{"formula": "Ni3Sn2Bi2", "sg": "C2/m", "case": "(110) surface plane, 7.7 Å thick film", "xc": "DFT-LDA", "electron work function [eV]": 4.42}
{"formula": "Sc2Pt3Si2", "case": "thin (010)-oriented layer, ~13 Å thick", "xc": "r²SCAN", "electron work function [eV]": 3.71}
{"formula": "CoPd", "case": "thin (100)-oriented layer, approximately 8 Å thick, {110} in cubic notation, with iridium replacing the outermost palladium", "xc": "GGA-PBEsol", "electron work function [eV]": 4.76}
{"formula": "CaGa2", "sg": "P63/mmc", "case": "(10-10) surface plane, 7.7 Å thick film", "xc": "DFT-LDA", "electron work function [eV]": 4.49}
{"formula": "elemental antimony", "case": "thin (11-20)-oriented layer, thickness ≈ 9 Å, As substituted for the outermost Sb", "xc": "GGA-PBE", "electron work function [eV]": 4.63}
{"formula": "Ni3Ga2Sb2", "sg": "C2/m", "case": "(001) surface plane, 5.1 Å thick film", "xc": "GGA-PBE", "electron work function [eV]": 4.51}
{"formula": "ScInN2", "case": "(11-20) film, about 8 Å thick ({110} on the underlying cubic axes)", "xc": "rev-vdW-DF2", "electron work function [eV]": 4.23}
{"formula": "NbMoPd2Si2", "sg": "Pmn21", "case": "(100) surface plane, 5.6 Å thick film", "xc": "GGA-PBE", "electron work function [eV]": 4.48}
{"formula": "NbWS4", "case": "neutral missing sulfur atom (next to 1 Nb and 2 W) in a sheet, 36-atom supercell", "xc": "r²SCAN", "electron work function [eV]": 5.79}
{"formula": "AlCu", "case": "thin (11-20)-oriented layer, ~10 Å thick", "xc": "LDA+SOC", "electron work function [eV]": 4.27}
{"formula": "AuCu5", "sg": "P2/m", "case": "(001) surface plane, 12.8 Å thick film", "xc": "GGA-PBE", "electron work function [eV]": 4.76}
{"formula": "NaBi", "case": "thin (110)-oriented layer, approximately 14 Å thick, {100} in cubic notation, with cadmium replacing the outermost sodium", "xc": "DFT-LDA", "electron work function [eV]": 4.50}
{"formula": "rock-salt indium(II) telluride", "case": "(001) surface plane, 9.4 Å thick film", "xc": "GGA-PBE", "electron work function [eV]": 4.52}
{"formula": "TiAl4", "case": "thin (001)-oriented layer, approximately 10 Å thick, {310} in cubic notation, with platinum replacing the outermost aluminum", "xc": "GGA-PBE", "electron work function [eV]": 4.71}
{"formula": "NiAs-type ZrTe", "sg": "P63/mmc", "case": "(11-20) surface, 3.7 Å film", "xc": "GGA-PBEsol", "electron work function [eV]": 3.90}
{"formula": "Ni2Cu3", "sg": "C2/m", "case": "(100) surface plane, 3.6 Å thick film", "xc": "DFT-LDA", "remark": "doubtful", "electron work function [eV]": 4.87}
{"formula": "LaCo2B2", "sg": "I4/mmm", "case": "(100) surface plane, 7.1 Å thick film", "xc": "GGA-PBEsol", "electron work function [eV]": 3.90}
{"formula": "NiRu", "sg": "P4/mmm", "case": "(110) surface, 5.4 Å film", "xc": "GGA-PBEsol", "electron work function [eV]": 4.94}
{"formula": "HfWTe8", "sg": "P422", "case": "(110) surface plane, 18.7 Å thick film", "xc": "GGA-PBE", "electron work function [eV]": 3.97}
{"formula": "titanium(II) selenide", "sg": "Pnma", "case": "(100) surface plane, 9.6 Å thick film", "xc": "DFT-LDA", "remark": "doubtful: the cells may differ in a second way, such as a distortion that only some of them made, so their differences needn't come from the stated change", "electron work function [eV]": 4.91}
{"formula": "CoCu3", "sg": "P4/mmm", "case": "(110) surface plane, 5.2 Å thick film", "xc": "GGA-PBEsol", "electron work function [eV]": 4.68}
{"formula": "Sr4As2O", "case": "thin (100)-oriented layer, thickness ≈ 7 Å, indices referred to the ordered cell, Ba substituted for the outermost Sr", "xc": "PBE+D3", "electron work function [eV]": 2.56}
{"formula": "NbSiAs", "sg": "P4/nmm", "case": "(100) surface plane, 5.2 Å thick film", "xc": "GGA-PBEsol", "electron work function [eV]": 4.59}
{"formula": "TaPbSe2", "sg": "P-6m2", "case": "(11-20) surface plane, 5.2 Å thick film", "xc": "GGA-PBEsol", "electron work function [eV]": 4.46}
{"formula": "TaNb3S8", "case": "2D sheet", "xc": "GGA-PBEsol", "electron work function [eV]": 6.10}
{"formula": "ZrGeSi", "sg": "F222", "case": "(110) surface plane, 4.4 Å thick film", "xc": "GGA-PBE", "electron work function [eV]": 3.77}
{"formula": "Ca2Y2CAs2", "sg": "P-6m2", "case": "(11-20) surface plane, 6.2 Å thick film", "xc": "GGA-PBEsol", "electron work function [eV]": 3.55}
{"formula": "NaCrSe2", "sg": "R-3m", "case": "(11-20) surface plane, 3.7 Å thick film", "xc": "r²SCAN", "electron work function [eV]": 4.27}
{"formula": "TiWGe2Si2", "sg": "F222", "case": "(110) surface plane, 8.2 Å thick film", "xc": "DFT-LDA", "electron work function [eV]": 4.29}
{"formula": "MnPd4Zn", "sg": "P21/m", "case": "(010) surface, 8.3 Å film", "xc": "GGA-PBE", "remark": "not the ground state", "electron work function [eV]": 4.56}
{"formula": "CoNi2Al3", "sg": "P-3m1", "case": "(10-10) surface plane, 10.5 Å thick film", "xc": "DFT-LDA", "electron work function [eV]": 4.53}
{"formula": "MoGaAs", "sg": "I4mm", "case": "(100) surface plane, 4.9 Å thick film", "xc": "GGA-PBEsol", "electron work function [eV]": 4.68}